Calculations on ZrPtAl (P-62m) (-1% uniaxial strain along [1-100]) with r²SCAN yield an energy relative to the unstrained cell of 0.659 meV/atom and a uniaxial stress, positive in tension of -0.994 GPa.